Computed values

Q: What does DFT-LDA give for He$_{\mathrm{i}}$ (q = 0) in monoclinic NaNbS$_6$ (Cc, no. 9) (32-atom cell, chemical potentials of the pure elements) (remark: doubtful: it includes the strain energy of another functional's geometry)?
A: The formation energy is 0.09 eV.

Task: estimate the r2SCAN+rVV10 result for Fe substituting for Ru (site 3 of 3) in MgY6Ru5 (C2/m) (1 in 10).
Answer: density of states within about 0.4 eV of the Fermi energy 0.556 states/eV per atom, spin polarization ratio near the Fermi energy -8.09 %, M$_{tot}$ per cell 2.764 μ_B and largest local spin magnetic moment μ$_{spin}$ 2.987 μ_B

Q: What does HSE06 hybrid DFT give for a (100)-oriented surface of monoclinic MgPb$_4$S$_4$Se (C2/m, no. 12) (11.8 Å thick layer)?
A: The theoretical E$_g$^dir is 1.847 eV.

Task: estimate the DFT-LDA result for a (001)-oriented surface of cubic zirconium(IV) sulfide (ZrS$_2$) (Fd$\bar{3}$m, no. 227) (7.7 Å thick layer).
Answer: theoretical E$_g$^dir 0.516 eV

Task: estimate the mTASK result for a (001)-oriented surface of orthorhombic K$_2$Pd$_3$Te$_4$ (Fmmm, no. 69) (13.5 Å thick layer).
Answer: IP 3.29 eV

Task: estimate the r2SCAN+D3(BJ) result for a two-dimensional crystal of monoclinic ordered PtS$_{1.25}$Te$_{0.75}$ (Pm, no. 6) (1-layer).
Answer: cleaving energy 0.52 J/m^2

Q: What does r2SCAN+D3(BJ) give for V$_{\mathrm{K}}$ (q = 0) in rhombohedral KIBr$_2$ (R$\bar{3}$m, no. 166) (28-atom cell, chemical potentials of the pure elements)?
A: The formation energy is 4.47 eV.

Task: estimate the r2SCAN meta-GGA result for Ba3Ni2O6 (I4/mmm).
Answer: net magnetization 0.18 μB/atom

Task: estimate the SG4 result for a (100)-oriented surface of orthorhombic TaNbNi (Fddd, no. 70) (3.8 Å thick layer).
Answer: theoretical band gap 0.00 eV

Task: estimate the DFT (PBEsol) result for a (110)-oriented surface of tetragonal MgNbCo$_2$ (P4/mmm, no. 123) (8.6 Å thick layer).
Answer: density of states within about 0.2 eV of the Fermi energy 0.604 states/eV per atom and largest local spin magnetic moment μ$_{spin}$ 0.000 μ_B

Q: What does HISS give for a (001)-oriented surface of orthorhombic Hf$_6$Fe$_5$Ni (Immm, no. 71) (19.8 Å thick layer) (remark: doubtful: it includes the strain energy of another functional's geometry)?
A: The surface energy γ is 3.05 J/m^2.

Task: estimate the PBEsol+D3(BJ) result for Na substituting for Mg in MgAuBiTe3 (P21/m) (1 in 4) (remark: doubtful: it includes the strain energy of another functional's geometry).
Answer: substitution energy E$_{sub}$ 0.14 eV

Task: estimate the DFT-LDA result for a (001)-cut slab of Pd$_4$Ni (~9 Å slab cut parallel to {100} of the cubic parent structure, with Au occupying the outermost Pd sites).
Answer: work function 5.64 eV

Q: What does EAM (force field) give for a (001)-oriented surface of monoclinic FePd$_3$Au (C2/c, no. 15) (4.5 Å thick layer)?
A: The surface energy γ is 1.44 J/m^2.

Q: What does HSE03 give for a (11$\bar{2}$0)-cut slab of nickel trifluoride (NiF$_3$) (thickness ≈ 10 Å, H substituted for the outermost F)?
A: The net magnetization is 0.25 μB/atom.

Q: What does r2SCAN50 give for monoclinic Mn$_2$Ta$_2$O$_7$ (C2/m, no. 12) (remark: not the ground state)?
A: The theoretical largest eigenvalue gap in the neighborhood of the Fermi level is 7.755 eV, the theoretical highest occupied to lowest unoccupied eigenvalue gap is 7.755 eV and the largest local spin magnetic moment μ$_{spin}$ is 4.476 μ_B.

Q: What does PET-OMAD-S (machine-learned potential) give for a (110)-oriented surface of tetragonal La$_3$AuZn$_2$ (P4/mmm, no. 123) (7.9 Å thick layer)?
A: The surface energy γ is 0.74 J/m^2.

Q: What does rVV10 give for a two-dimensional crystal of monoclinic In$_7$GaSe$_5$S$_3$ (Pm, no. 6) (1-layer) (remark: doubtful)?
A: The E$_{vac}$ − E$_{CBM}$ is 4.75 eV.

Q: What does r2SCAN meta-GGA give for C$_{\mathrm{N}}$ (q = 0) in triclinic MnHgC$_4$N$_4$S$_4$ (P1, no. 1) (28-atom cell, chemical potentials of the pure elements)?
A: The formation energy is 3.26 eV.

Task: estimate the BEEF-vdW result for hexagonal MgScGa (P6$_3$/mmc, no. 194).
Answer: density of states within about 0.4 eV of the Fermi energy 0.348 states/eV per atom

Task: estimate the PBEsol+DMFT result for triclinic Fe$_2$Co$_3$Pt$_3$Ni$_4$ (P$\bar{1}$, no. 2).
Answer: theoretical band gap 0.00 eV

Task: estimate the v2-sregTM result for Pd$_{\mathrm{Cu}}$ in cubic TiCu$_2$ (Fd$\bar{3}$m, no. 227) (on 1 of 16 sublattice sites).
Answer: density of states within about 0.4 eV of the Fermi energy 1.042 states/eV per atom, spin polarization ratio near the Fermi energy 32.23 %, M$_{tot}$ per cell 13.36 μ_B and largest local spin magnetic moment μ$_{spin}$ 1.072 μ_B

Task: estimate the r2SCAN+SOC result for B$_{\mathrm{i}}$ (q = 0) in cubic AuNiSb (F$\bar{4}$3m, no. 216) (24-atom supercell).
Answer: density of states within about 0.4 eV of the Fermi energy 0.460 states/eV per atom

Q: What does r2SCAN meta-GGA give for a (100)-oriented surface of tetragonal YTiIr$_2$Al (I$\bar{4}$m2, no. 119) (4.0 Å thick layer) (remark: doubtful)?
A: The density of states within about 0.2 eV of the Fermi energy is 0.701 states/eV per atom.

Task: estimate the DFT (PBEsol) result for orthorhombic Ir$_5$Al$_6$ (Immm, no. 71).
Answer: ΔH$_f$ -0.87 eV atom⁻¹

Task: estimate the HSE06 hybrid DFT result for Cl$_{\mathrm{O}}$ (next to 1 Co, 1 Cu and 2 Ni) in orthorhombic CuCoNiO$_4$ (Imma, no. 74) (on 1 of 16 sublattice sites) (remark: doubtful: it includes the strain energy of another functional's geometry).
Answer: substitution energy E$_{sub}$ -1.39 eV

Task: estimate the r2SCAN+SOC result for La5Ga4Al (P4/mmm).
Answer: theoretical band gap 0.00 eV

Task: estimate the PBEsol+DMFT result for the (010) surface of HfNb11 (Cmmm) (7.0 Å film).
Answer: max. long-lived d moment (PM state) 0.185 μ_B, largest instantaneous d-electron local moment 1.803 μ_B and quasiparticle mass renormalisation 1.142

Q: What does DFT (PBEsol) give for As$_{\mathrm{Ge}}$ in scheelite-type hafnium germanate (12.5% As-doped)?
A: The M$_{tot}$ per cell is 1 μ_B and the largest local spin magnetic moment μ$_{spin}$ is 0.179 μ_B.

Q: What does DFT (PBEsol) give for a (110)-oriented surface of tetragonal SrRh$_2$SiGe (P4/nmm, no. 129) (6.3 Å thick layer)?
A: The density of states within about 0.2 eV of the Fermi energy is 0.604 states/eV per atom.

Q: What does MACE-MPA-0 (machine-learned potential) give for orthorhombic TiNi$_2$CuAl$_2$ (Amm2, no. 38) (remark: without LO-TO splitting)?
A: The highest-frequency Γ mode without LO–TO splitting is 304 cm⁻¹.

Q: What does RPA@r2SCAN give for orthorhombic Ti$_2$Au$_2$AlGa$_3$ (Fmmm, no. 69)?
A: The ΔH$_f$ is -0.43 eV atom⁻¹.